Simulation summary

BaPbHfZrO6 [Pmmm] by GGA-PBE (remark: doubtful: it includes the strain energy of another functional's geometry) => energy of mixing from BaPbHf2O6 and BaPbZr2O6 in the P4/mmm structure 0.279 meV/atom